Calculated properties

Within HSE06, the Al-B pair (Al(Si)–B(Si)) in sinoite (Si₂N₂O) (lowest formation energy configuration for each q) (remark: the supercell may bias an open shell's anisotropy; not checked against measurements) is found to have a biaxial strain coefficient of the formation energy ((001) plane, tensile strain positive) in charge state -1, Fermi energy at the valence-band maximum of 21 meV/% and a strain derivative of the defect formation energy under uniaxial tension along [100], charge state -1, Fermi level at the VBM of -12 meV/%.
The Hf-N pair (Hf(Si)–N(O)) in α-quartz SiO₂ [P3₂21] (lowest formation energy configuration for each q) was studied in r²SCAN (remark: the supercell may bias an open shell's anisotropy; depends on the cell's size; not checked against measurements), where its biaxial strain coefficient of the formation energy ((001) plane, tensile strain positive) in charge state +2, Fermi energy at the valence-band maximum equals -65 meV/%, its dE_f/dε for uniaxial stress ∥ [100] (ε > 0 in tension, q = +2, EF = E_VBM, min. over orientations) equals -121 meV/% and its maximum strain derivative of the defect formation energy over orientations, uniaxial tension along [100], charge state +2, Fermi level at the VBM equals 74 meV/%.
The Ca-Cl pair (Ca(Ga)–Cl(O)) in beta-Ga₂O₃ [C2/m] (lowest formation energy configuration for each q) was studied in HSEsol (remark: the supercell may bias an open shell's anisotropy; not checked against measurements), where its biaxial strain coefficient of the formation energy ((001) plane, tensile strain positive) in charge state +2, Fermi energy at the valence-band maximum equals -343 meV/% and its strain derivative of the defect formation energy under uniaxial tension along [100], charge state +2, Fermi level at the VBM equals -71 meV/%.
Within DD-r2SCAN, the Ga-O pair (Ga(Al)–Oᵢ) in alpha-Al₂O₃ [R-3c] (lowest formation energy configuration for each q) (remark: the supercell may bias an open shell's anisotropy; not checked against measurements) is found to have a biaxial strain coefficient of the formation energy ((001) plane, tensile strain positive) in charge state +1, Fermi energy at the valence-band maximum of -270 meV/%, a dE_f/dε for uniaxial stress ∥ [100] (ε > 0 in tension, q = +1, EF = E_VBM, min. over orientations) of -146 meV/% and a maximum strain derivative of the defect formation energy over orientations, uniaxial tension along [100], charge state +1, Fermi level at the VBM of -67 meV/%.
Within DD-r2SCAN, Sr on Hf's site next to Ta on Hf's site in HfO2 [Pca21] (in its lowest form at each charge) (remark: the supercell may bias an open shell's anisotropy; not checked against measurements) is found to have a biaxial strain coefficient of the formation energy ((001) plane, tensile strain positive) in charge state -2, Fermi energy at the valence-band maximum of -248 meV/% and a strain derivative of the defect formation energy under uniaxial tension along [100], charge state -2, Fermi level at the VBM of -21 meV/%.
Within HSE06, a Ti-on-Al substitution (Ti(Al)) in rhombohedral LaAlO₃ (lowest formation energy configuration for each q) (remark: rough, as the host's stress is far from linear; the supercell may bias an open shell's anisotropy; not checked against measurements) is found to have a strain derivative of the formation energy in charge state 0 under tensile biaxial strain in the (001) plane of -213 meV/%, a strain sensitivity of the defect formation energy under [100] uniaxial tensile stress, signed minimum over orientations (q = 0) of -51 meV/% and a dE_f/dε for uniaxial stress ∥ [100] (ε > 0 in tension, q = 0, max. over orientations) of -44 meV/%.
Ga on Hf's site next to Ti on Hf's site in HfZrO4 [Pc] (an ordered alloy, in its lowest form at each charge) was studied in DD-r2SCAN (remark: the pair may not be bound; the supercell may bias an open shell's anisotropy; not checked against measurements), where its biaxial strain coefficient of the formation energy ((001) plane, tensile strain positive) in charge state -3, Fermi energy at the valence-band maximum equals -74 meV/% and its strain derivative of the defect formation energy under uniaxial tension along [100], charge state -3, Fermi level at the VBM equals 23 meV/%.